Within PBEsol, K-doped, O-deficient tetragonal Hf<sub>0.5</sub>Zr<sub>0.5</sub>O<sub>2</sub> (P42/nmc) with K on 6.25% of cation sites and compensating vacancies on 4.69% of O sites (stress-free, one quasi-random Hf15Zr15K2O61 cell) (remark: the same calculation in r2SCAN+rVV10 missed its lab check; the tetragonal cell is distorted, and is tetragonal only on average) is found to have a direction-averaged clamped-strain static permittivity of 38.3, a smallest eigenvalue of the static ε<sub>r</sub> tensor at zero strain change of 25.0, an intermediate principal static κ at fixed strain of 30.6 and a maximum principal static dielectric constant, strain-clamped of 59.4.

Within r²SCAN+rVV10 with PBEsol's Born charges and ε∞, (Ba, Zr) co-substituted perovskite SrTiO<sub>3</sub> (1 Ba on Sr sites and 1 Zr on Ti sites per 8 formula units) (one quasi-random cell, stress-free, space group R3, pseudocubic axes a ≤ b ≤ c, single domain at 0 K and fixed strain) (remark: this method missed its lab check; the cell is polar, so this may be a frozen ferroelectric's response; omits the quantum motion that keeps real SrTiO3 non-polar) is found to have a mean static dielectric constant ε<sub>0</sub> of 90.2, a static dielectric constant ε<sub>0</sub> in the a direction of 90.2, a static ε<sub>r</sub> along b of 90.2 and a static k value in the c direction of 90.2.

a (111) superlattice of perovskite CaTiO3 and CaZrO3 (2 and 2 cation planes in turn, stress-free, space group Pc, pseudocubic axes a ≤ b ≤ c, single domain at 0 K and fixed strain) was studied in r²SCAN+rVV10 with PBEsol's Born charges and ε∞ (remark: this method missed its lab check; r2SCAN+rVV10 overestimates undoped CaTiO3's permittivity), where its mean static dielectric constant ε<sub>0</sub> equals 81.9, its out-of-plane static dielectric constant equals 67.0, its static dielectric constant ε<sub>0</sub> in the a direction equals 90.2, its static ε<sub>r</sub> along b equals 77.8 and its static k value in the c direction equals 77.8.

Within PBEsol, rutile TiO2 with 1 Bi for Ti and 1 F for O in 16 formula units (lowest arrangement found, stress-free, space group P1, the ideal rutile cell's axes a ≤ b, single domain at 0 K and fixed strain) (remark: the same calculation in r2SCAN+rVV10 missed its lab check; the rutile cell can't hold a distortion that may lower it; a very soft mode makes the permittivity uncertain along one axis; functionals disagree on whether it's polar; the cell is polar, so this may be a frozen ferroelectric's response; undoped rutile TiO2 comes out much too soft) is found to have a mean static dielectric constant ε<sub>0</sub> of 237, a static dielectric constant ε<sub>0</sub> in the a direction of 169, a static ε<sub>r</sub> along b of 155 and a static k value in the c direction of 388.

Within r²SCAN, Ho-doped, O-deficient tetragonal HfO<sub>2</sub> (P42/nmc) with Ho on 18.8% of cation sites and compensating vacancies on 4.69% of O sites (stress-free, one quasi-random Hf26Ho6O61 cell) (remark: the same calculation in r2SCAN+rVV10 missed its lab check; the tetragonal cell is distorted, and is tetragonal only on average; linear only in small fields; nearer to cubic than to tetragonal) is found to have a direction-averaged clamped-strain static permittivity of 29.2, a smallest eigenvalue of the static ε<sub>r</sub> tensor at zero strain change of 26.0, an intermediate principal static κ at fixed strain of 27.0 and a maximum principal static dielectric constant, strain-clamped of 34.5.

Within r²SCAN+rVV10, Tb-doped m-ZrO<sub>2</sub> (P21/c), 18.8 cat% Tb, with 4.69% compensating O vacancies (stress-free, one quasi-random Zr26Tb6O61 cell) is found to have a direction-averaged clamped-strain static permittivity of 19.0, a smallest eigenvalue of the static ε<sub>r</sub> tensor at zero strain change of 16.7, an intermediate principal static κ at fixed strain of 19.6 and a maximum principal static dielectric constant, strain-clamped of 20.6.

Within HSE06, the P21/c monoclinic phase of HfO<sub>2</sub> with Al dopants on 12.5% of cation sites and W co-dopants on 6.25% (stress-free, one quasi-random Hf26Al4W2O64 cell) is found to have a direction-averaged clamped-strain static permittivity of 19.7, a smallest eigenvalue of the static ε<sub>r</sub> tensor at zero strain change of 15.0, an intermediate principal static κ at fixed strain of 19.1 and a maximum principal static dielectric constant, strain-clamped of 24.9.

a superlattice of alternating rutile TiO<sub>2</sub> and HfO<sub>2</sub> layers in the (101) orientation (3 and 1 cation planes in turn, stress-free, space group Pc, the ideal rutile cell's axes, single domain at 0 K and fixed strain) was studied in PBEsol (remark: the same calculation in r2SCAN+rVV10 missed its lab check; the rutile cell can't hold a distortion that may lower it; functionals disagree on whether it's polar; the cell is polar, so this may be a frozen ferroelectric's response; undoped rutile TiO2 comes out much too soft), where its mean static dielectric constant ε<sub>0</sub> equals 145, its out-of-plane static dielectric constant equals 114, its static dielectric constant ε<sub>0</sub> in the a direction equals 135, its static ε<sub>r</sub> along b equals 149 and its static k value in the c direction equals 150.

Within r²SCAN, ZrO<sub>2</sub> in the monoclinic P21/c phase, Sc substituting on 6.25% of cation sites and H on 3.12% of anion sites (stress-free, one quasi-random Zr30Sc2O62H2 cell) is found to have a direction-averaged clamped-strain static permittivity of 19.5, a smallest eigenvalue of the static ε<sub>r</sub> tensor at zero strain change of 16.4, an intermediate principal static κ at fixed strain of 20.4 and a maximum principal static dielectric constant, strain-clamped of 21.6.

Within LDA, Pca2₁ HfO<sub>2</sub> with Sr on 6.25% and W on 6.25% of the cation sites (stress-free, one quasi-random Hf28Sr2W2O64 cell) is found to have a direction-averaged clamped-strain static permittivity of 23.2, a static dielectric tensor component ε<sub>11</sub> at fixed strain, with 1 along the long axis a of 20.6, a κ along b (static, fixed strain) of 26.0 and a clamped static relative permittivity along the polar axis c of 23.1.

monoclinic (P21/c) Hf0.25Zr0.75O2 with Mg on 6.25% of the cation sites and compensating vacancies on 3.12% of the O sites (stress-free, one quasi-random Zr23Hf7Mg2O62 cell) was studied in LDA, where its direction-averaged clamped-strain static permittivity equals 18.1, its smallest eigenvalue of the static ε<sub>r</sub> tensor at zero strain change equals 15.6, its intermediate principal static κ at fixed strain equals 18.8 and its maximum principal static dielectric constant, strain-clamped equals 19.8.

Within r²SCAN+rVV10 with PBEsol's Born charges and ε∞, a superlattice of alternating rutile TiO<sub>2</sub> and HfO<sub>2</sub> layers in the (100) orientation (7 and 1 cation planes in turn, stress-free, space group P2/m, the ideal rutile cell's axes, single domain at 0 K and fixed strain) (remark: this method missed its lab check; the rutile cell can't hold a distortion that may lower it; functionals disagree on whether it's polar; undoped rutile TiO2 comes out much too soft) is found to have a mean static dielectric constant ε<sub>0</sub> of 1920, an out-of-plane static dielectric constant of 140, a static dielectric constant ε<sub>0</sub> in the a direction of 140, a static ε<sub>r</sub> along b of 205 and a static k value in the c direction of 5420.

Within PBEsol, tetragonal (P42/nmc) Hf0.5Zr0.5O2 with Pr on 18.8% of the cation sites and compensating vacancies on 4.69% of the O sites (stress-free, one quasi-random Hf13Zr13Pr6O61 cell) (remark: the same calculation in r2SCAN+rVV10 missed its lab check; the tetragonal cell is distorted, and is tetragonal only on average; the cell is held, and may deform if free; the atoms moved further after the cell was relaxed, which leaves some stress; nearer to cubic than to tetragonal) is found to have a direction-averaged clamped-strain static permittivity of 29.6, a smallest eigenvalue of the static ε<sub>r</sub> tensor at zero strain change of 27.6, an intermediate principal static κ at fixed strain of 29.3 and a maximum principal static dielectric constant, strain-clamped of 32.0.

monoclinic (P21/c) HfO2 with La on 12.5% of the cation sites and compensating vacancies on 3.12% of the O sites, with the dopants filling adjacent cation planes in turn, normal to the polar phase's a axis (stress-free, Hf28La4O62 cell) was studied in LDA, where its direction-averaged clamped-strain static permittivity equals 19.0, its smallest eigenvalue of the static ε<sub>r</sub> tensor at zero strain change equals 15.8, its intermediate principal static κ at fixed strain equals 19.9 and its maximum principal static dielectric constant, strain-clamped equals 21.2.

polar orthorhombic Hf<sub>0.5</sub>Zr<sub>0.5</sub>O<sub>2</sub> doped with 3.12% Ca (cation-site basis) with both compensating (1.56%) and uncompensated (1.56%) vacancies on the O sites (stress-free, one quasi-random Zr16Hf15CaO62 cell) was studied in PBEsol (remark: not checked against measurements), where its direction-averaged clamped-strain static permittivity equals 25.1, its one third of the trace of the optical dielectric tensor equals 5.48, its static dielectric tensor component ε<sub>11</sub> at fixed strain, with 1 along the long axis a equals 22.2, its κ along b (static, fixed strain) equals 27.0 and its clamped static relative permittivity along the polar axis c equals 26.0.

Within r²SCAN, Tm-doped, O-deficient tetragonal Hf<sub>0.5</sub>Zr<sub>0.5</sub>O<sub>2</sub> (P42/nmc) with Tm on 12.5% of cation sites and compensating vacancies on 3.12% of O sites (stress-free, one quasi-random Hf14Zr14Tm4O62 cell) (remark: the same calculation in r2SCAN+rVV10 missed its lab check; the tetragonal cell is distorted, and is tetragonal only on average) is found to have a direction-averaged clamped-strain static permittivity of 40.8, a smallest eigenvalue of the static ε<sub>r</sub> tensor at zero strain change of 24.6, an intermediate principal static κ at fixed strain of 38.9 and a maximum principal static dielectric constant, strain-clamped of 58.8.

Within LDA, tetragonal (P42/nmc) HfO2 with Al on 6.25% of the cation sites and H on 3.12% of the anion sites (stress-free, one quasi-random Hf30Al2O62H2 cell) (remark: the same calculation in r2SCAN+rVV10 missed its lab check; the tetragonal cell is distorted, and is tetragonal only on average; the cell is held, and may deform if free; functionals disagree widely) is found to have a direction-averaged clamped-strain static permittivity of 33.6, a smallest eigenvalue of the static ε<sub>r</sub> tensor at zero strain change of 20.4, an intermediate principal static κ at fixed strain of 34.3 and a maximum principal static dielectric constant, strain-clamped of 46.3.

Sc-substituted polar orthorhombic ZrO<sub>2</sub> with Sc on 12.5% of cation sites and 3.12% of the O sites vacant to compensate it ((001) film at +2% biaxial strain, one quasi-random Zr28Sc4O62 cell) was studied in LDA (remark: not checked against measurements), where its direction-averaged clamped-strain static permittivity equals 30.6, its out-of-plane static dielectric constant at fixed strain equals 39.6, its one third of the trace of the optical dielectric tensor equals 5.37, its static dielectric tensor component ε<sub>11</sub> at fixed strain, with 1 along the long axis a equals 22.4, its κ along b (static, fixed strain) equals 29.8 and its clamped static relative permittivity along the polar axis c equals 39.6.

tetragonal (P42/nmc) ZrO2 with Nd on 6.25% of the cation sites and compensating vacancies on 1.56% of the O sites (clamped to the polar phase's (001) plane at -2% biaxial strain, in its own lowest orientation, one quasi-random Zr30Nd2O63 cell) was studied in PBEsol (remark: the same calculation in r2SCAN+rVV10 missed its lab check), where its direction-averaged clamped-strain static permittivity equals 40.1, its static ε<sub>zz</sub> at fixed strain (z along both the film normal and the fourfold axis) equals 24.9, its smallest eigenvalue of the static ε<sub>r</sub> tensor at zero strain change equals 24.9, its intermediate principal static κ at fixed strain equals 45.6 and its maximum principal static dielectric constant, strain-clamped equals 49.7.

Pca2₁ Hf<sub>0.5</sub>Zr<sub>0.5</sub>O<sub>2</sub> with Ba on 3.12% and W on 3.12% of the cation sites (stress-free, one quasi-random Hf15Zr15BaWO64 cell) was studied in PBEsol, where its direction-averaged clamped-strain static permittivity equals 26.5, its static dielectric tensor component ε<sub>11</sub> at fixed strain, with 1 along the long axis a equals 23.0, its κ along b (static, fixed strain) equals 29.5 and its clamped static relative permittivity along the polar axis c equals 27.0.

Pca2₁ ZrO<sub>2</sub> with Mg on 6.25% and Ta on 12.5% of the cation sites (stress-free, one quasi-random Zr26Ta4Mg2O64 cell) was studied in PBEsol, where its direction-averaged clamped-strain static permittivity equals 27.0, its static dielectric tensor component ε<sub>11</sub> at fixed strain, with 1 along the long axis a equals 23.1, its κ along b (static, fixed strain) equals 29.8 and its clamped static relative permittivity along the polar axis c equals 28.3.

the P21/c monoclinic phase of ZrO<sub>2</sub> with Y dopants on 6.25% of cation sites and W co-dopants on 3.12% (stress-free, one quasi-random Zr29Y2WO64 cell) was studied in PBEsol, where its direction-averaged clamped-strain static permittivity equals 21.2, its smallest eigenvalue of the static ε<sub>r</sub> tensor at zero strain change equals 17.1, its intermediate principal static κ at fixed strain equals 22.1 and its maximum principal static dielectric constant, strain-clamped equals 24.3.

the P21/c monoclinic phase of Hf<sub>0.5</sub>Zr<sub>0.5</sub>O<sub>2</sub> with Ga dopants on 3.12% of cation sites and P co-dopants on 3.12% (stress-free, one quasi-random Hf15Zr15GaPO64 cell) was studied in HSE06, where its direction-averaged clamped-strain static permittivity equals 18.4, its smallest eigenvalue of the static ε<sub>r</sub> tensor at zero strain change equals 15.6, its intermediate principal static κ at fixed strain equals 18.9 and its maximum principal static dielectric constant, strain-clamped equals 20.7.

tetragonal (P42/nmc) ZrO2 with Ho on 18.8% of the cation sites and compensating vacancies on 4.69% of the O sites (stress-free, one quasi-random Zr26Ho6O61 cell) was studied in LDA (remark: the same calculation in r2SCAN+rVV10 missed its lab check; the tetragonal cell is distorted, and is tetragonal only on average; nearer to cubic than to tetragonal), where its direction-averaged clamped-strain static permittivity equals 30.9, its smallest eigenvalue of the static ε<sub>r</sub> tensor at zero strain change equals 28.6, its intermediate principal static κ at fixed strain equals 30.0 and its maximum principal static dielectric constant, strain-clamped equals 34.1.

Ho-substituted polar orthorhombic Hf<sub>0.5</sub>Zr<sub>0.5</sub>O<sub>2</sub> with Ho on 18.8% of cation sites and 4.69% of the O sites vacant to compensate it (stress-free, one quasi-random Hf13Zr13Ho6O61 cell) was studied in PBEsol (remark: the polar phase is strongly distorted; a more distorted form of the stress-free polar phase is lower), where its direction-averaged clamped-strain static permittivity equals 28.2, its static dielectric tensor component ε<sub>11</sub> at fixed strain, with 1 along the long axis a equals 24.2, its κ along b (static, fixed strain) equals 26.9 and its clamped static relative permittivity along the polar axis c equals 33.6.

Sc/W co-doped tetragonal HfO<sub>2</sub> (P42/nmc) with 12.5% Sc and 6.25% W on the cation sites (stress-free, one quasi-random Hf26Sc4W2O64 cell) was studied in PBEsol (remark: the same calculation in r2SCAN+rVV10 missed its lab check; the tetragonal cell is distorted, and is tetragonal only on average), where its direction-averaged clamped-strain static permittivity equals 40.3, its smallest eigenvalue of the static ε<sub>r</sub> tensor at zero strain change equals 25.4, its intermediate principal static κ at fixed strain equals 44.7 and its maximum principal static dielectric constant, strain-clamped equals 50.8.

Within r²SCAN+rVV10, the P21/c monoclinic phase of HfO<sub>2</sub> with Ga dopants on 9.38% of cation sites and V co-dopants on 9.38% (stress-free, one quasi-random Hf26Ga3V3O64 cell) is found to have a direction-averaged clamped-strain static permittivity of 20.7, a smallest eigenvalue of the static ε<sub>r</sub> tensor at zero strain change of 15.9, an intermediate principal static κ at fixed strain of 21.7 and a maximum principal static dielectric constant, strain-clamped of 24.3.

the P21/c monoclinic phase of HfO<sub>2</sub> with Si dopants on 3.12% of cation sites and Ce co-dopants on 3.12% (stress-free, one quasi-random Hf30SiCeO64 cell) was studied in r²SCAN+rVV10, where its direction-averaged clamped-strain static permittivity equals 17.7, its smallest eigenvalue of the static ε<sub>r</sub> tensor at zero strain change equals 15.0, its intermediate principal static κ at fixed strain equals 17.9 and its maximum principal static dielectric constant, strain-clamped equals 20.3.

Within LDA, the polar Pca2₁ phase of Hf<sub>0.5</sub>Zr<sub>0.5</sub>O<sub>2</sub> with 6.25 cat.% Sn ((111) film at -2% biaxial strain, one quasi-random Hf15Zr15Sn2O64 cell) (remark: not checked against measurements) is found to have a direction-averaged clamped-strain static permittivity of 21.4, an out-of-plane static dielectric constant at fixed strain of 22.5, a one third of the trace of the optical dielectric tensor of 5.33, a static dielectric tensor component ε<sub>11</sub> at fixed strain, with 1 along the long axis a of 18.9, a κ along b (static, fixed strain) of 22.8 and a clamped static relative permittivity along the polar axis c of 22.4.

polar orthorhombic (Pca21) HfO2 with Sr on 6.25% of the cation sites and Ta on 12.5% of the cation sites (stress-free, one quasi-random Hf26Ta4Sr2O64 cell) was studied in LDA, where its direction-averaged clamped-strain static permittivity equals 23.6, its static dielectric tensor component ε<sub>11</sub> at fixed strain, with 1 along the long axis a equals 20.5, its κ along b (static, fixed strain) equals 27.1 and its clamped static relative permittivity along the polar axis c equals 23.3.

Within LDA, Al-doped m-Hf<sub>0.75</sub>Zr<sub>0.25</sub>O<sub>2</sub> (P21/c), 6.25 cat% Al, with 1.56% compensating O vacancies (stress-free, one quasi-random Hf23Zr7Al2O63 cell) is found to have a direction-averaged clamped-strain static permittivity of 17.6, a smallest eigenvalue of the static ε<sub>r</sub> tensor at zero strain change of 14.7, an intermediate principal static κ at fixed strain of 18.1 and a maximum principal static dielectric constant, strain-clamped of 19.8.

Within PBEsol, perovskite CaTiO<sub>3</sub> with 1 Sc and 1 Ta both substituting for Ti per 8 formula units (lowest arrangement found, stress-free, space group P1, pseudocubic axes a ≤ b ≤ c, single domain at 0 K and fixed strain) (remark: the same calculation in r2SCAN+rVV10 missed its lab check; functionals disagree on how polar it is; the cell is polar, so this may be a frozen ferroelectric's response; r2SCAN+rVV10 overestimates undoped CaTiO3's permittivity) is found to have a mean static dielectric constant ε<sub>0</sub> of 118, a static dielectric constant ε<sub>0</sub> in the a direction of 136, a static ε<sub>r</sub> along b of 109 and a static k value in the c direction of 109.